Computed values

We ran DFT-PBEsol on Sb substituting for Se in rhombohedral AgBiSe2 (R-3m) (25% Sb) and found that its unit-cell parameter a is 4.084 angstrom, its unit-cell parameter c is 20.31 angstrom, its average distance from the dopant site to its 6 nearest neighbors is 2.971 angstrom and its lattice volume change on a per-atom basis is 2.882 %.
We ran DFT-PBEsol on trigonal Hf₂TiN₃ (#164) and found that its unit-cell parameter a is 3.129 angstrom and its unit-cell parameter c is 7.587 angstrom.
When a bromine atom occupying a tellurium lattice site (site 1 of 3) in trigonal ordered MoSe₀.₅Te₁.₅ (#156) (1 out of 12) is calculated with rev-vdW-DF2, the unit-cell parameter a is 3.465 angstrom, the unit-cell parameter c is 13.73 angstrom, the average distance from the dopant site to its 3 nearest neighbors is 2.656 angstrom and the lattice volume change on a per-atom basis is -1.044 %.
When Pd is calculated with DFT-PBEsol, the unit-cell parameter a is 3.874 angstrom, the mass density is 12.15 g/cm^3, the average nearest-neighbor distance is 2.740 angstrom and the separation of the closest pair of atoms is 2.740 angstrom. In the lab, Pd (Fm-3m) shows a = 3.89 Å (fcc) and a density of 12.02 g/cm³ (at STP).
When monoclinic HfTaSe₄ (#10) is calculated with PBE+D3(BJ), the unit-cell parameter a is 6.079 angstrom, the cell length b is 3.562 angstrom, the unit-cell parameter c is 6.193 angstrom, the mass density is 8.363 g/cm^3, the average nearest-neighbor distance is 2.613 angstrom and the conventional unit cell angle β is 90.11 °.
We ran DFT (r2SCAN) on a silicon atom occupying a gallium lattice site in rhombohedral Sc₂GaAlO₆ (#146) (1 out of 4) and found that its unit-cell parameter a is 5.060 angstrom, its unit-cell parameter c is 13.83 angstrom, its average distance from the dopant site to its 6 nearest neighbors is 1.832 angstrom and its lattice volume change on a per-atom basis is -0.987 %.
When TiMoSe2Te2 (P-6m2) is calculated with rev-vdW-DF2, the unit-cell parameter a is 3.460 angstrom and the unit-cell parameter c is 13.61 angstrom.
We ran DFT-PBEsol on a gold atom occupying a nickel lattice site in MgAgAs-type LuNiSb (1 out of 8) and found that its unit-cell parameter a is 6.233 angstrom, its average distance from the dopant site to its 8 nearest neighbors is 2.799 angstrom and its lattice volume change on a per-atom basis is 2.433 %.